Calculated properties

| crystal | system | method | remark | shortest Ge-Mo distance from the solute [Å] | shortest Ge-O distance from the solute [Å] | shortest Ge-Si distance from the solute [Å] | atoms-in-molecules (AIM) charge of the Ge solute atom [e] | site volume of the Ge solute from Voronoi tessellation [Å³] |
|---|---|---|---|---|---|---|---|---|
| Ge at the coincidence interface of Mo(110) with O-terminated α-quartz SiO2(0001) | most stable site, one solute atom per 1.19 nm², matched at 17:6 surface cells, rotated by 4.7°, SiO2 strained by -0.9% and -4.3% | r²SCAN | an idealized interface, with no sites tried inside the SiO2; the partner has distorted | 2.59 | 3.24 | 3.57 | -0.44 | 16.7 |